Computed values

r2SCAN+rVV10 run on short-circuited Cr(110)/wurtzite AlN(0001)/Cr(110) capacitor, 8 cation planes thick, bcc Cr strained to fit the film, abrupt single-domain model, planes counted from the interface that the polarization points away from (remark: not checked against measurements) finished: out-of-plane polar cation-anion offset in cation plane 1 = 0.60 Å, out-of-plane polar cation-anion offset in cation plane 2 = 0.60 Å, out-of-plane polar cation-anion offset in cation plane 3 = 0.60 Å, out-of-plane polar cation-anion offset in cation plane 4 = 0.60 Å, out-of-plane polar cation-anion offset in cation plane 5 = 0.60 Å, out-of-plane polar cation-anion offset in cation plane 6 = 0.60 Å